{"formula": "IrSbP", "sg": "P21/c", "case": "+0.8% biaxial strain in the (001) plane", "xc": "TASK", "conduction-band effective mass [m0]": 1.36}
{"formula": "orthorhombic Sc2S3", "sg": "#70", "xc": "HSE06 hybrid DFT", "cell volume per atom [Å^3/atom]": 21.3}